First-principles data

vdW-DF-C09 predicts that LiCd2Ti6C3 (Cm) (remark: doubtful: it includes the strain energy of another functional's geometry) has a ΔH_mix relative to LiTi2C (R3m) and CdTi2C (R3m) of -19.40 meV atom⁻¹.